Computed values

Within r²SCAN, MgHgSe2 (space group P3m1) is found to have a volume per atom of 27.9 Å³ per atom.
Ga2SbBi (space group No. 122) was studied in LDA, where its volume per atom equals 29.1 Å³ per atom.
GaRh2Ta (space group No. 123) was studied in AM05, where its volume per atom equals 14.3 Å³ per atom.
Sr6SiGeO2 (space group Imm2) (at 0.5 GPa) was studied in PBEsol, where its volume per atom equals 24.7 Å³ per atom.
Within LDA, Ge2STe (space group R3m) (at 6 GPa) is found to have a volume per atom of 20.0 Å³ per atom.
In4N3P (space group Cm) was studied in PET-MAD-S 1.6 (machine-learned potential), where its volume per atom equals 17.8 Å³ per atom.
Within PET-OMat-S+D3(BJ) (machine-learned potential), Zn7HgS6Te2 (space group No. 156) (+3% (0001) biaxial strain) is found to have a volume per atom of 23.2 Å³ per atom.
TiTa2Mg (space group No. 123) was studied in r²SCAN-L, where its volume per atom equals 18.4 Å³ per atom.
TaZrN (space group No. 129) was studied in PBEsol, where its volume per atom equals 14.2 Å³ per atom.
Within r²SCAN+rVV10, cubic double perovskite TaBiBa2O6 is found to have a volume per atom of 15.8 Å³ per atom.
Within PBEsol, AlGaInSb3 (space group No. 36) is found to have a volume per atom of 30.7 Å³ per atom.
Within PBEsol, CoCN2 (space group P63/mmc) is found to have a volume per atom of 8.6 Å³ per atom.
BaZn3In (space group I4mm) was studied in LDA, where its volume per atom equals 21.7 Å³ per atom.
Ta4Ti2ZrHfGe4 (space group No. 38) (under 4 GPa pressure) was studied in HSE06, where its volume per atom equals 17.3 Å³ per atom.
Within HSE06, Cu4ScMg (space group No. 216) is found to have a volume per atom of 14.8 Å³ per atom.
dihafnium nitride (space group No. 141) was studied in TM, where its volume per atom equals 15.3 Å³ per atom.